Within DFT-PBE, the magnesium zinc oxide Mg₃ZnO₄ (space group Pm3̄m) is found to have an average ε_∞ of 3.725, a zero-frequency electronic refractive index (directional average) of 1.930 and a birefringence n_∥ − n_⊥ relative to the optic axis of 0.000.